First-principles data

1. Si (P2<sub>1</sub>/m, monoclinic): N12-SX computed electronic band gap 0.88 eV; vs expt.: Si (Fd-3m): band gap = 1.14 eV (undoped)
2. MgLaNiAl(110) surface (Cmc2<sub>1</sub>, orthorhombic), t<sub>film</sub> = 7.9 Å: DFT (PBEsol) density of states N(E) averaged over approximately E<sub>F</sub> ± 0.2 eV 0.728 states/eV per atom